crystal	system	method	remark	energy released on relaxing charge state 0 from the equilibrium geometry of charge state -1 to its own [eV]	Huang–Rhys factor S for relaxation in charge state 0 from the geometry of charge state -1	ħω_eff, charge state q = 0, along the 0/-1 configuration coordinate [meV]	energy released on relaxing charge state -1 from the equilibrium geometry of charge state 0 to its own [eV]	Huang–Rhys factor S for relaxation in charge state -1 from the geometry of charge state 0	ħω_eff, charge state q = -1, along the 0/-1 configuration coordinate [meV]
m-HfO₂	Al replacing Hf (Al_Hf), total magnetization (μB): 1 for q = 0, 0 for q = -1	HISS	the same atoms are lower as another defect; such values missed their lab check	1.50	45	29	1.59	46	31